- GaB₄P₄Sb (Imm2, #44): r2SCAN energy of formation -0.15 eV per atom
- IrNi2Cu2 (Imm2): SCAN+rVV10 (remark: doubtful: it includes the strain energy of another functional's geometry) energy of formation 0.11 eV per atom
- Ca₅Au₄In (P4/mmm, #123): WC (remark: doubtful: it includes the strain energy of another functional's geometry) energy of formation -0.68 eV per atom
- AlRhCu₂Ni₂ (Imm2, #44): r2SCAN energy of formation -0.10 eV per atom
- MgLaAgSn2 (I-4m2): optB88-vdW energy of formation -0.43 eV per atom
- BaSr₂MgBi₂O (I4mm, #107): HSE06 energy of formation -1.35 eV per atom
- NaMgBiI6 (P312): LDA (remark: doubtful: it includes the strain energy of another functional's geometry) energy of formation -1.16 eV per atom
- K3ScF6 (I4/m): r2SCAN energy of formation -3.56 eV per atom